According to DFT-r2SCAN, the Mössbauer hyperfine parameters of 193Ir in IrLa$_2$Pt$_3$Sn$_4$ (P$\bar{4}$m2) has an Ir isomer shift relative to Ir metal of -0.56 mm/s.

At the DFT-r2SCAN level, Pd6Au5In (Cmmm) shows a 4d orbital population per Pd atom (occupied states) of 9.4, a Pd 4d-band center vs. E$_F$ (occupied states) of -2.20 eV, a 5d orbital population per Au atom (occupied states) of 9.7, an Au 5d-band center vs. E$_F$ (occupied states) of -3.91 eV, a 5s orbital population per In atom (occupied states) of 1.1 and an In 5s-band center vs. E$_F$ (occupied states) of -6.22 eV.

At the DFT-r2SCAN level, CaLa$_2$Si$_4$Zn$_4$ (Immm) shows an optical dielectric constant (real part, 633 nm) of 9.9 and a dielectric loss factor ε″ at 633 nm wavelength of 21.

According to r²SCAN+rVV10, MnZrTe4 (P2/m) has a Mn-3d N(E$_F$) per eV per Mn atom of 0.32, a Zr-4d N(E$_F$) per eV per Zr atom of 0.49, a Te-5s N(E$_F$) per eV per Te atom of 0.009 and a Te-5p N(E$_F$) per eV per Te atom of 0.45.

According to r²SCAN+rVV10, Cs$_3$PuS$_8$Y$_3$ (R$\bar{3}$m) has a 3p orbital population per S atom (occupied states) of 4.8 and a VBM-referenced center of mass of the occupied S 3p partial DOS of -1.70 eV.

At the DFT-r2SCAN level, Co$_5$Ir$_2$ (C2/m) shows a magnetization M of 1.7 μ_B/atom.

At the DFT-r2SCAN level, B$_6$CrTi$_2$ (P6/mmm) shows a principal EFG component V$_{zz}$ at the Ti site of 1.78 ×10²¹ V/m², an asymmetry parameter η of the Ti EFG tensor of 0.00, a Ti quadrupolar coupling constant C$_Q$ (absolute value) of 10.6 MHz, a highest Ti NQR frequency of 2.28 MHz, a principal EFG component V$_{zz}$ at the Cr site of 1.22 ×10²¹ V/m² and an asymmetry parameter η of the Cr EFG tensor of 0.00.

According to r²SCAN+U, AlFeLi$_4$O$_6$ (C2) has a principal EFG component V$_{zz}$ at the Fe site of 0.65 ×10²¹ V/m², an asymmetry parameter η of the Fe EFG tensor of 0.81, a principal EFG component V$_{zz}$ at the Al site of 0.29 ×10²¹ V/m², an asymmetry parameter η of the Al EFG tensor of 0.33, an Al quadrupolar coupling constant C$_Q$ (absolute value) of 1.04 MHz and a highest Al NQR frequency of 0.307 MHz.

At the r²SCAN shifted to the HSE06 gap level, O$_8$ScSe$_2$V (P2$_1$/c) shows a RI at 589 nm (22° from the c axis) of 1.91, a refractive index along the b axis at 589 nm of 2.00 and a n(589 nm) at 20° from the a axis of 2.02.

According to DFT-r2SCAN, CoFe$_2$ (P$\bar{3}$m1) has a d ln M/d ln V of 0.45 and a hydrostatic bulk modulus of 193 GPa.

According to DFT-r2SCAN, VO(PO4) (C2/c) has a hole effective mass perpendicular to the bc plane of 1.4 m_0, a m$_h$* along c of 5.3 m_0 and a hole effective mass along b of 19 m_0.

According to DFT-r2SCAN, CuIn$_4$Pd$_2$ (R$\bar{3}$m) (remark: metallic, and in good metals electrons carry most of the heat) has a bulk modulus divided by modulus of rigidity of 5.96, a P-wave velocity V$_P$ of 3.51 km/s, a transverse acoustic velocity of 1.30 km/s, a Debye sound velocity v$_D$ of 1.47 km/s, a T$_D$ of 160 K and a minimum lattice thermal conductivity κ$_{min}$ of 0.45 W/mK.